| Crystal | Symmetry | Case | Functional | Remark | Result |
|---|---|---|---|---|---|
| Ge3N4 | I-43d | - | HSE06 hybrid DFT | - | theoretical energy band gap 3.42 eV |
| Sc5Ir3 | P63/mcm | (0001) slab | r2SCAN meta-GGA | on (0001), C next to Sc, H to Ir and Sc | dissociative adsorption barrier of gas-phase CH4 (r2SCAN) 0.50 eV; dissociation barrier of adsorbed CH4 (r2SCAN) 0.75 eV; DFT-r2SCAN transition-state energy for bond cleavage in CH4 0.50 eV |
| CsHf12B16Sb8 | P-3m1 | - | r2SCAN+rVV10 | - | formation enthalpy -0.81 eV/atom |
| Y3O4I | P4/mmm | - | r2SCAN meta-GGA | - | density ρ 5.27 g/cc; formation energy with respect to competing phases 123 meV per atom; cohesive energy of the solid 6.55 eV/atom |
| BiCu2SbS4 | Pmn21 | scheme: MBD-FI, parts: layers | HSE06+TS (on r2SCAN+D4's structures) | - | HSE06 exfoliation energy E_exf with TS dispersion correction 56.4 meV/Å^2 |
| Tl3CdICl4 | C2/m | - | r2SCAN+rVV10 | - | bulk modulus 13 GPa |
| MnFe2B | Pnma | - | r2SCAN meta-GGA | - | G-modulus 116 GPa; Young's modulus (Y) 292 GPa |
| Tl3Al5O12 | Ia-3d | Va_O^0 defect | r2SCAN meta-GGA | - | vacancy-induced Δμ_tot 0.00 μB |
| YBiO4 | I41/amd | - | HSE06 hybrid DFT | - | theoretical energy band gap 2.53 eV |
| Sc2AsS | R-3m | - | r2SCAN meta-GGA | - | volume 19.1 A^3/atom |
| Ta2Co3Ru | P63/mmc | - | r2SCAN meta-GGA | - | theoretical energy band gap 0.00 eV |
| CeScSb2 | R-3m | - | r2SCAN meta-GGA | the magnetic order is undecided | magnetic moment per atom 0.00 μB per atom |
| MgSn3O7 | P-1 | (011) slab | r2SCAN meta-GGA | - | surface energy γ 1.22 J/m2 |
| Ca12Al14O33 | I-4 | - | r2SCAN meta-GGA | - | bulk modulus 105 GPa |
| TiMoGa2Ge2 | P-1 | - | r2SCAN meta-GGA | - | density ρ 7.69 g/cc; cohesive energy of the solid 4.23 eV/atom; electronic density of states at the Fermi level N(E_F) 0.417 per eV per atom |
| TmAuS2 | R-3m | - | r2SCAN meta-GGA | - | formation enthalpy -1.51 eV/atom |
| HfZnP2 | P3m1 | (01-11) slab | r2SCAN meta-GGA | - | surface energy γ 0.74 J/m2 |
| Rh3PdIn4 | I4/mmm | - | r2SCAN meta-GGA | - | density ρ 10.88 g/cc; formation energy with respect to competing phases 14 meV per atom; cohesive energy of the solid 4.27 eV/atom; electronic density of states at the Fermi level N(E_F) 0.34 per eV per atom |
| Zn2GaO2N | Cmc21 | (010) slab | r2SCAN meta-GGA | on (010), O next to Zn, H to O | dissociation barrier of adsorbed H2O (r2SCAN) 0.20 eV; r2SCAN energy of H2O fragments coadsorbed on neighboring sites -1.39 eV |
| Zr8Ru2N5 | P4/nmm | - | r2SCAN meta-GGA | - | G-modulus 121 GPa; Young's modulus (Y) 306 GPa |
| Hf2Ti | P-6m2 | - | r2SCAN meta-GGA | the magnetic order is undecided | largest atom-resolved magnetic moment 0.42 μB; magnetisation μ_0M 0.04 T; min(E_non-FM) − E_FM 3 meV per magnetic atom |
| Zn2PCl | I-42d | - | evGW0 from r2SCAN | - | E_g^dir (evGW₀) 3.63 eV |
| orthorhombic LaInO3 | Pnma | - | r2SCAN meta-GGA | - | density ρ 7.12 g/cc; formation energy with respect to competing phases -31 meV per atom; cohesive energy of the solid 5.77 eV/atom |
| L12 Ni3Al | - | (111) slab | r2SCAN meta-GGA | - | electron work function 4.84 eV |
| K4Ba4Pt15 | R3m | - | r2SCAN meta-GGA | - | formation enthalpy -0.61 eV/atom |
| K8Sr8PbSn7HBr2Cl36F | P1 | - | r2SCAN meta-GGA | - | volume 27.4 A^3/atom |
| MoPtSi | Pnma | - | r2SCAN meta-GGA | - | theoretical energy band gap 0.00 eV |
| clinopyroxene ZnSiO3 | C2/c | - | r2SCAN meta-GGA | - | theoretical direct band gap 4.34 eV |
| W4ReSi10 | I4/m | - | MS2 | - | density ρ 10.04 g/cc; electronic density of states at the Fermi level N(E_F) 0.25 per eV per atom |
| Na2TiTeO6 | R3 | - | DD-r2SCANH with spin-orbit coupling | - | bandgap difference (lowest direct − fundamental, DD-r2SCANH) 0.06 eV |
| Ba2Bi2O5 | P21/m | - | r2SCAN+U | - | bulk modulus 40 GPa |
| Cs2In2Sb3 | C2/m | - | r2SCAN+rVV10 | - | magnetic moment per atom 0.00 μB per atom |